Calculated properties

Within r²SCAN, As₄Hf₂NiPd₃Ti (space group Pm) is found to have a resistivity times mean free path along worst axis of 456 ×10⁻¹⁶ Ω m².
O₆OsSrY (space group P3̄1c) was studied in r²SCAN, where its site moments (Os) equals 0.45 μB and its site moments (O) equals 0.03 μB.
Cs2Mg(SCN)4·2H2O (space group C2/c) was studied in r²SCAN+rVV10, where its mean Bader charge (S) equals 0.15 e.
Ni₅Si₂Zr (space group Immm) was studied in r²SCAN, where its mean Bader basin volume (Zr) equals 13.8 Å³, its mean Bader basin volume (Ni) equals 12.5 Å³ and its mean Bader basin volume (Si) equals 11.7 Å³.